Computed values

GGA-PBEsol predicts that the (100) surface of monoclinic Mo2Sb3 (space group C2/m, no. 12) (17.8 Å film) has an E_vac − EF of 4.81 eV. B1WC predicts that Re substituting for Lu in M-type LuTaO4 (space group C2/c) (12.5% Re) has a calculated widest gap in the density of states around EF of 2.251 eV, a calculated highest occupied to lowest unoccupied eigenvalue gap of 1.554 eV, a net μ_spin per cell of 2 Bohr magnetons and a largest local spin magnetic moment μ_spin of 1.747 Bohr magnetons. GGA-PBEsol gives the point defect Zn_Mg (next to 3 Mg, 1 Pd and 3 Rh) in trigonal Mg6Rh2Pd (space group P-3m1, no. 164) (1 in 24) a near-Fermi-level density of states (DOS, window half-width ≈ 0.4 eV) of 0.340 states/eV per atom. HSE predicts that the point defect S_O (site 1 of 3) in thortveitite-type dicalcium diarsenate (1 in 21) (remark: doubtful: the cell's symmetry or starting geometry may have kept it from a lower structure) has a calculated widest gap in the density of states around EF of 3.777 eV and a calculated highest occupied to lowest unoccupied eigenvalue gap of 3.777 eV. DFT-LDA predicts that a neutral Cu vacancy in Mg3Y2Cu (space group R-3m) (24-atom cell) has a near-Fermi-level density of states (DOS, window half-width ≈ 0.4 eV) of 0.976 states/eV per atom. r2SCAN+rVV10 predicts that the (11-20) surface of hexagonal Cr3N (space group P6322, no. 182) (11.5 Å film) has a near-Fermi-level density of states (DOS, window half-width ≈ 0.2 eV) of 0.895 states/eV per atom. BLYP gives the (0001) surface of trigonal WCuAl (space group P3112, no. 151) (10.6 Å film) a near-Fermi-level density of states (DOS, window half-width ≈ 0.2 eV) of 0.710 states/eV per atom. r2SCAN-L predicts that tetragonal Y2FeCo3Si4 (space group P-4m2, no. 115) has a near-Fermi-level density of states (DOS, window half-width ≈ 0.4 eV) of 0.578 states/eV per atom. WC gives the (010) surface of monoclinic Ga2AlBAs4 (space group Cm, no. 8) (9.6 Å film) a calculated band gap Eg of 0.61 eV. WC gives the (11-20) surface of hexagonal Ta4SnC2P (space group P-6m2, no. 187) (6.5 Å film) (remark: doubtful: it includes the strain energy of another functional's geometry) a surface energy of 2.63 J/m^2. GGA-PBEsol predicts that orthorhombic CsUAgSe3 (space group Cmcm, no. 63) has a near-Fermi-level density of states (DOS, window half-width ≈ 0.4 eV) of 1.011 states/eV per atom, a spin polarisation in the vicinity of the Fermi level of 99.09 % and a largest local spin magnetic moment μ_spin of 1.932 Bohr magnetons. GGA-PBEsol predicts that the point defect Bi_W (site 1 of 2) in trigonal TaW2MoP4 (space group P3m1, no. 156) (1 in 8) has a near-Fermi-level density of states (DOS, window half-width ≈ 0.4 eV) of 0.398 states/eV per atom. GGA-PBEsol gives the point defect Ni_Cr in tetragonal Zr2CrZn (space group P4/mmm, no. 123) (1 in 8) an energy of substitution of -0.96 eV. r2SCAN+SOC gives the (11-20) surface of RhPtCu2 (space group R3m) (4.0 Å film) an E_vac − EF of 4.70 eV. SOGGA11 predicts that orthorhombic VRh2 (space group Fmmm, no. 69) has a near-Fermi-level density of states (DOS, window half-width ≈ 0.4 eV) of 1.159 states/eV per atom. r²SCAN gives the (010) surface of orthorhombic Y2ScRh3 (space group Cmmm, no. 65) (14.1 Å film) an E_vac − EF of 3.45 eV.